{"formula": "WCl5 adsorbed on Si-terminated tetragonal WSi2(112) precovered with 18.5 W per nm²", "case": "1.24 nm² cell", "xc": "rev-vdW-DF2", "remark": "an adsorbed state may be short-lived; it may split as it lands; the layer is metastable", "shortest bond from adsorbate W to surface W [Å]": 2.71, "minimum adsorbate–surface Cl–W distance [Å]": 2.44, "maximum W–Cl bond distance in the adsorbate [Å]": 2.67}